DFT results

Within hybrid DFT (HSE06), an O vacancy near the interface of amorphous HfO2 on amorphous SiO2 (model 2) (5.3 Å into the amorphous SiO2 from interface 1, total charge 0, reaction: Si-Si + a free H atom → Si• + H-Si, or a bridge of H) (remark: one path at one site in one model; not checked against measurements) is found to have a forward reaction barrier of 0.11 eV, a back-reaction barrier, E$_{b}$,rev of 1.79 eV and a reaction energy ΔE$_{r}$ (E$_{FS}$ − E$_{IS}$) of -1.68 eV.
Within RPBE on r2SCAN geometries, La migration by the vacancy mechanism in Pd2Si (space group P-62m) (on Pd's site, paired with a vacancy of Pd, rich limits set by the pure elements or spontaneous vacancies, ignoring other compounds) (remark: the same calculation in r2SCAN missed its lab check; the whole cell distorts, so it may depend on the cell's size; diffusion in real samples may be far faster) is found to have an E$_{a}$ for diffusion, equilibrium c$_{v}$, Pd-rich of 2.18 eV and an E$_{a}$ for diffusion, equilibrium c$_{v}$, Si-rich of 1.18 eV.
the reaction Al(CH3CH(CH2)CH3)3(g) + 1/2 [Cu(iPr-amd)]2(g) → CuAl(s) + HiPr-amd(g) + 3 CH3C(CH2)CH3(g) + H2(g) (HiPr-amd: N,N'-diisopropylacetamidine, iPr-amd: N,N'-diisopropylacetamidinate) was studied in r2SCAN+rVV10//rev-vdW-DF2 (remark: this method missed its lab check, putting depositions too far uphill), where its electronic energy change of the reaction, ΔE equals 1.04 eV, its Gibbs reaction energy at 200 °C, all gases at 1 bar each equals -1.94 eV, its Gibbs reaction energy at 300 °C, all gases at 1 bar each equals -2.49 eV and its Gibbs reaction energy at 400 °C, all gases at 1 bar each equals -3.04 eV.
Within DFT-PBEsol, a 180° wall with an (010) wall plane in the polar o-phase (Pca2_1) of HfO$_{2}$ (no reversal of the tetragonal pattern, no shift of the polar layers, a strained 0% and b strained +3% in the plane normal to the polar axis) (remark: not checked against measurements; the functionals may have ended in unlike forms of the wall) is found to have a domain wall formation energy (DWE) of 293.6 mJ/m².
the gas-phase reaction H2O + SiCl(OSiH3)3 → HCl + Si(OH)(OSiH3)3 (second reactant: a molecular model of a chloride; surface modeled: silica) was studied in transition-state theory with Eckart tunneling on ωB97M-V//ωB97X-D3(BJ) (remark: not checked against measurements), where its base-10 logarithm of the limiting high-pressure rate constant k$_{∞}$ in cm³ molecule⁻¹ s⁻¹ at 100 °C equals -24.7, its base-10 logarithm of the limiting high-pressure rate constant k$_{∞}$ in cm³ molecule⁻¹ s⁻¹ at 200 °C equals -22.5, its base-10 logarithm of the limiting high-pressure rate constant k$_{∞}$ in cm³ molecule⁻¹ s⁻¹ at 300 °C equals -21.0 and its base-10 logarithm of the limiting high-pressure rate constant k$_{∞}$ in cm³ molecule⁻¹ s⁻¹ at 400 °C equals -19.9.
a short-circuited Ru(0001)/Hf$_{0.5}$Zr$_{0.5}$O$_{2}$(111)/Ru(0001) capacitor with a polar Pca2_1 film (6 cation planes thick, ordered alloy, hcp Ru strained to fit the film, abrupt single-domain model, polarization counted from cubic fluorite, with Zr in place of all the outermost cations at its top interface, polarized toward the top interface) was studied in PBEsol on r2SCAN+rVV10 geometries (remark: not checked against measurements), where its n-type Schottky barrier shift at the top interface with respect to the stoichiometric case equals 0.07 eV.
Within PBEsol ΔSCF on r2SCAN+rVV10 geometries, an O atom (in C5H7O2; bonded to C, and to 2 La of the surface) of reacted acetylacetone (enol) (split into C5H7O2 (on La) and H (on O)) on hydroxylated (0001) slab of hexagonal La$_{2}$O$_{3}$ (OH coverage: 10.0 nm⁻²) (surface coverage 0.83 nm⁻²) (remark: its lab check passed, but had no case like this; one of several forms of this termination; the surface is metastable, as it has a lower form; the substrate's O line converged slowly; other products may be lower; a little less sure, as it converged slowly) is found to have an O 1s core-level shift with respect to the substrate line of 3.01 eV.
Within DFT (r2SCAN), bismuth diffusing by the vacancy mechanism in NbN (space group P$\bar{6}$m2, No. 187) (substituting for N, as a complex with a vacant N site) (remark: not checked against measurements) is found to have a solute–vacancy binding enthalpy at 0 K (positive when the pair is bound) of 0.56 eV.
interstitial H near the interface of orthorhombic Hf0.5Zr0.5O2(100) on amorphous SiO2 (6.2 Å into the orthorhombic Hf0.5Zr0.5O2 from interface 2, bonded to 1 O at charge +1, bonded to 1 Hf + 1 Zr at charge -1) was studied in HISS (remark: one site in one model; the H stays a proton, with its electrons on the stack's own atoms; its depth differs with its charge; the same calculation in HSE06 missed its lab check), where its Hubbard U of the defect level, U_eff, with q = 0 as the middle charge state equals -3.02 eV.
Within hybrid DFT (HSE06), Mo$_\text{In}$ in cubic In$_{2}$O$_{3}$ (charge +2, spin 1/2, on the In site with 6 O at a mean 2.19 Å, about C2 symmetry, nucleus: In with 6 O at 2.16 to 2.31 Å, 3.82 Å from the atom with the most spin, mean of 2 alike) (remark: rough, as it's sensitive to the k-mesh; the isotropic part lacks core polarization) is found to have a smallest-magnitude principal value of the ¹¹⁵In hyperfine tensor of 7.74 MHz, a ¹¹⁵In A-tensor principal component (middle in magnitude) of 7.93 MHz and a ¹¹⁵In HFC tensor principal value of greatest magnitude of 9.78 MHz.
The band of the bend of OH bonded to two Zn (mixed with the bend of OH bonded to Ga; bend of OH bonded to Al and Zn; the higher in wavenumber of 2 such; one mode per cell) at the reacting site after the step O-AlCl2* + H2O → O-AlCl(OH)* + HCl (earlier: AlCl3 monomer binds at O-H and loses Cl as HCl) on amorphous InGaZnO$_{4}$ with 6.9 OH/nm² (1.2 nm² supercell) was studied in rev-vdW-DF2 (remark: not checked against measurements; one small patch, and a learned potential made the glass; the product may have lower forms), where its surface-normal component of the infrared intensity per cell equals 7.5 km/mol.
Within DFT (r2SCAN), an O atom (bonded to 3 Ga at 1.88 to 1.96 Å) in amorphous In-Ga oxide (In:Ga = 1:5) (defect-free, quenched sample 8) (remark: such values missed their lab check; a learned potential made the glass) is found to have a ¹⁷O quadrupolar coupling constant C_Q of 4.82 MHz and an asymmetry η$_{Q}$ of the quadrupole coupling tensor of 0.31.
The etch step (*N)(*O)2SiF + HF(g) + HF(g) → (*N)(*O)SiF2 + *OH + HF(g) (HF breaking the Si-O back bond, with a second HF as the proton's relay) on amorphous Si$_{2}$N$_{2}$O surface with 1.7 NH$_{2}$/nm², 3.4 OH/nm² and 3.4 NH/nm² (initial d(Si–F) = 1.59 Å, d(Si–O) = 1.62 and 1.62 Å, d(Si–N) = 1.70 Å at the reacting Si, cleaved bond 1.62 Å, cell area 1.18 nm²) was studied in r2SCAN+rVV10 (remark: one patch of a glass that a learned potential made; one site of one small amorphous model; the surface is metastable, as it has a lower form), where its zero-point energy term ΔZPE in the reaction barrier from the adsorbed state equals 0.02 eV, its zero-point energy difference, transition state minus isolated reactants equals 0.15 eV and its ΔE$_{ZPE}$ (coadsorption of both molecules, before reaction) equals 0.13 eV.
Within ωB97M-V//ωB97X-D3(BJ), the gas-phase oxidative addition Ir(C$_{2}$H$_{4}$)(acac) + CH$_{3}$CH$_{2}$I → Ir(C$_{2}$H$_{4}$)(C$_{2}$H$_{5}$)(acac)I (acac: acetylacetonate) (remark: this method missed its lab check on activation energies; backside and radical paths weren't searched) is found to have a 298 K activation enthalpy for the singlet channel measured from the separated-reactant asymptote of -41.2 kJ/mol.
Within ωB97M-V//ωB97X-D3(BJ), the gas-phase protolysis AlH(C2H5)2 + H2 → AlH2(C2H5) + C2H6 (remark: this method missed its lab check on activation energies) is found to have a 298 K activation enthalpy for the singlet channel measured from the separated-reactant asymptote of 103.0 kJ/mol.
Within DFT (r2SCAN), the (N$_\text{O}$–Al$_\text{Ge}$) defect complex in tetragonal GeO$_{2}$ (charge +4, C1 symmetry, local vibrational mode: the 3rd highest of 4 found about its light atoms, mainly a stretch of O-Al) (remark: the defect has a further local mode, which wasn't calculated; further local modes may be missing) is found to have a normalized kinetic energy distribution (KED) weight in the mode for a neighboring O atom 1.70 Å away from the defect's Al of 0.54, a mode kinetic energy fraction on the defect Al of 0.26, a kinetic energy fraction of the mode localized on an O atom near the defect of 0.10 and an angle of the mode eigenvector to the crystallographic c axis at the defect's aluminum atom of 89 °.